C1 N4 Ti2 (#1) by r²SCAN+rVV10 -> average volume per atom 12 Å^3/atom